Crystal; Case; Functional; Remark; Result
ring-closed C(CH(CH₃)₂)CHCH₂C(CH₃)CHCH adsorbed on ruthenium (101̄5); -; rev-vdW-DF2; this method missed its lab check; formation energy w.r.t. CH₄(g) + H₂(g) 5.57 eV
COOH* on Mo(111); -; RPBE//rev-vdW-DF2; the same calculation in rev-vdW-DF2 missed its lab check; ΔE_form with H₂O, CH₄ and H₂ gases as the energy reference 1.34 eV
CF* on Rh(211); -; rev-vdW-DF2; this method missed its lab check; ΔE_form with CH₄, HF and H₂ gases as the energy reference 1.12 eV
one H2O molecule incorporated in a-InGaZnO₄ (intact or as two OH groups); at a site beside a void where it rests at charge 0 as two hydroxyls, with O bonded to Zn at 2.09 Å, In at 2.16 Å, In at 2.56 Å, and O bonded to In at 2.16 Å, In at 2.18 Å, Fermi level at the conduction band minimum, against water vapour; r2SCAN meta-GGA; "a learned potential made the glass; not checked against measurements, and a related check on crystals missed; without dispersion; one site in one model"; ΔEf (charge 0) -1.07 eV
CCHCHO* on Ir(111); -; RPBE//rev-vdW-DF2; the same calculation in rev-vdW-DF2 missed its lab check; ΔE_form with CH₄, H₂O and H₂ gases as the energy reference 4.43 eV